First-principles data

r²SCAN predicts that MoNiRhPt [#119] has a Mo 4d contribution to N(E_F) in states per eV per Mo atom of 0.97, a Ni 3d contribution to N(E_F) in states per eV per Ni atom of 0.78, a Rh 4d contribution to N(E_F) in states per eV per Rh atom of 0.55 and a Pt 5d contribution to N(E_F) in states per eV per Pt atom of 0.35.
r²SCAN predicts that Tb3Mn2C6 [#176] has a Tb 5d contribution to N(E_F) in states per eV per Tb atom of 0.20, a Mn 3d contribution to N(E_F) in states per eV per Mn atom of 0.37 and a C 2p contribution to N(E_F) in states per eV per C atom of 0.096.
r²SCAN predicts that U2As [P21/m] has a U 6d contribution to N(E_F) in states per eV per U atom of 0.23, a U 5f contribution to N(E_F) in states per eV per U atom of 1.25, an As 4s contribution to N(E_F) in states per eV per As atom of 0.007 and an As 4p contribution to N(E_F) in states per eV per As atom of 0.058.
r²SCAN gives V2CrGa2 [#12] a V 3d contribution to N(E_F) in states per eV per V atom of 0.56, a Cr 3d contribution to N(E_F) in states per eV per Cr atom of 0.52, a Ga 4s contribution to N(E_F) in states per eV per Ga atom of 0.019 and a Ga 4p contribution to N(E_F) in states per eV per Ga atom of 0.13.
r²SCAN predicts that HfZrCSb [#187] has a Hf 5d contribution to N(E_F) in states per eV per Hf atom of 0.51, a Zr 4d contribution to N(E_F) in states per eV per Zr atom of 0.57, a C 2p contribution to N(E_F) in states per eV per C atom of 0.097, a Sb 5s contribution to N(E_F) in states per eV per Sb atom of 0.024 and a Sb 5p contribution to N(E_F) in states per eV per Sb atom of 0.56.
r²SCAN gives Sr2CuZnGa2 [Ibam] a Sr 4d contribution to N(E_F) in states per eV per Sr atom of 0.55, a Cu 3d contribution to N(E_F) in states per eV per Cu atom of 0.15, a Zn 3d contribution to N(E_F) in states per eV per Zn atom of 0.017, a Ga 4s contribution to N(E_F) in states per eV per Ga atom of 0.031 and a Ga 4p contribution to N(E_F) in states per eV per Ga atom of 0.76.
r2SCAN+U gives V2P5O16 [P2/c] a V 3d contribution to N(E_F) in states per eV per V atom of 1.32, a P 3p contribution to N(E_F) in states per eV per P atom of 0.009 and an O 2p contribution to N(E_F) in states per eV per O atom of 0.051.
r²SCAN predicts that CaY2In9 [P4/mmm] has a Ca 3d contribution to N(E_F) in states per eV per Ca atom of 0.42, an Y 4d contribution to N(E_F) in states per eV per Y atom of 0.62, an In 5s contribution to N(E_F) in states per eV per In atom of 0.12 and an In 5p contribution to N(E_F) in states per eV per In atom of 0.30.